{"formula": "diamond-cubic germanium", "case": "phosphorus–phosphorus defect pair (P_Ge–P_Ge), at the measured lattice, charge 0, D3d symmetry, atom: the other of the defect's two P, with 3 Ge and 1 P as neighbours", "xc": "r²SCAN", "remark": "a nearby empty level may soften the modes too much; the cell may be too small; may depend on the cell's size and k-points", "single-atom (Einstein) wavenumber (stiffest axis, with all other atoms held) [cm-1]": 317, "single-atom (Einstein) wavenumber (middle axis, with all other atoms held) [cm-1]": 317, "single-atom (Einstein) wavenumber (softest axis, with all other atoms held) [cm-1]": 156}
{"formula": "hydroxylated m-ZrO₂(001) with 7.5 bridging OH per nm²", "case": "reaction O-Zr(NMe2)3* + H2O → O-Zr(NMe2)2(OH)* + HNMe2 (co-reactant's ligand exchange; following O-H* + Zr(NMe2)4 → O-Zr(NMe2)3* + HNMe2; the grafted Zr is bonded to two O and one OH of the surface), 1.07 nm² cell", "xc": "rev-vdW-DF2//r2SCAN+rVV10", "remark": "r2SCAN+rVV10 missed its lab check on barriers; a higher saddle may lie on the way; a lower path may exist; the barrier may be largely the molecule's release from another site", "activation barrier (from the adsorbed state) [eV]": 0.65, "transition-state energy (relative to the separated reactants) [eV]": -0.17, "reverse barrier (from the adsorbed products) [eV]": 1.08}
{"formula": "gas-phase ion-pair formation e⁻ + Se(NMe2)2 → Se(NMe2)⁻ + NMe2⁺ (rearranged) + e⁻", "xc": "ωB97M-V//ωB97X-D3(BJ)", "remark": "not checked against measurements", "thermochemical threshold energy at 0 K [eV]": 6.13}
{"formula": "hafnium zirconate (HfZrO₄)", "sg": "Cmmm, #65", "case": "copper on the zirconium site (Cu_Zr)", "xc": "r2SCAN with HSE06 band edges", "remark": "a further charge may be stable; this method missed its lab check", "lowest stable charge [e]": -3}
{"formula": "amorphous 1:3:2 indium-gallium-zinc oxide", "case": "In atom (bonded to 4 O and 1 H; to 6 O without the defect; 1.91 Å from the defect) at interstitial H (charge -1; as H on metal; nearest metals Ga at 1.8 Å, In at 1.9 Å, Ga at 3.1 Å, Ga at 3.3 Å and Ga at 3.3 Å)", "xc": "r²SCAN", "remark": "such values missed their lab check, which had only other elements; a learned potential made the glass; usually not the lowest form at this charge; includes a lasting rearrangement of the glass", "quadrupole coupling C_Q of ¹¹⁵In [MHz]": -273, "field-gradient asymmetry η": 0.15}
{"formula": "bare Si(111), with adatoms and rest atoms (2×2)", "case": "Cl atom (in Cl3Si; bonded to Si; one of 3 alike) of reacted SiCl4 (split into Cl3Si (on Si) and Cl (on Si)), coverage 0.65 per nm²", "xc": "r2SCAN on r2SCAN+rVV10 geometries", "remark": "the real surface's full reconstruction is left out; other products may be lower", "Bader charge of Cl (ground state) [e]": -0.74, "Bader charge of Cl (with the core hole, counting its charge) [e]": -0.01, "adsorbate's gain of Bader electrons with the core hole (which overstates the charge transfer)": 0.33}
{"formula": "gas-phase ion-pair formation e⁻ + Si(NMe2)2 → Si(NMe2)⁻ + NMe2⁺ (rearranged) + e⁻", "xc": "PBE0-D3(BJ)//ωB97X-D3(BJ)", "remark": "not checked against measurements; a ground state's spin is unsure", "thermochemical threshold energy at 0 K [eV]": 9.03}
{"formula": "excess nitrogen atom in a-Ta₅₀N₃₂O₁₈", "case": "mean over cells, without zero-point energy", "xc": "r²SCAN", "remark": "not checked against measurements; a cell of the glass isn't fully settled; the settled glass's own saddles weren't calculated, which makes the barrier unsure; an unconverged hop may be higher; exchange with the host's own atoms wasn't searched, and may be easier; for H in metallic glasses such barriers are mostly above the measured ones; a learned potential made the glass", "activation energy of permeation (per atom, from N2 gas) [eV]": 0.29}